Calculated properties

r2SCAN predicts that BeHgZnSe3 (#44) has a hole effective mass m_h* harmonically averaged over directions of 0.254 m₀.
HSE06 gives YInGaAlAs4 (#6) (remark: doubtful: it includes the strain energy of another functional's geometry) an enthalpy of formation of -0.61 eV atom⁻¹.
rev-vdW-DF2 gives BaOCl (#12) (remark: without LO-TO splitting) a highest-frequency Γ mode without LO–TO splitting of 796 cm⁻¹.
r2SCAN predicts that CsMgAuSeS (#12) has a V/N of 28.9 Å^3/atom.